Computed values

Calculations on a (V_O + 2H) defect near the interface of GeO<sub>2</sub> with the Ge(001) substrate (0.4 Å deep in a-GeO<sub>2</sub>, measured from interface 1) with r2SCAN meta-GGA (remark: one site in one model; a metastable level in HSE06; the same calculation in HSE06 missed its lab check) yield a (+2/+1) charge transition level above the Ge VBM of 0.16 eV.

Calculations on interstitial H near the interface of HfO2 on Ge(001) (0.4 Å into the Ge from interface 2, the lower (001) face of Ge against HfO2, bonded to 1 O at charge +1, bonded to 1 O at charge -1) with HISS (remark: one site in one model; one charge is only metastable; includes a wider rearrangement of the stack; the H stays a proton, with its electrons on the stack's own atoms; its depth differs with its charge; the same calculation in HSE06 missed its lab check) yield a (+1/-1) charge transition level above the Ge VBM of 1.27 eV.